Calculated properties

thermal ALD of Ru on Ru(0001) using Ru(tmm)(CO)₃ and (CH₃)₂NNH₂, doses: 10 Pa for 2 s then 100 Pa for 10 s, with 5 s purges, tmm: trimethylenemethane / a mean-field microkinetic model on r²SCAN+rVV10//rev-vdW-DF2 (worse than guessing on published processes) (remark: this model missed its lab check; the model has no sink for the precursor's carbon, so any that stays limits growth; no growth of Ru, with solid C favoured; that may be false, as this functional puts deposition too far uphill; not yet steady) / net Ru growth per cycle (300 °C) 0.017 atoms/nm²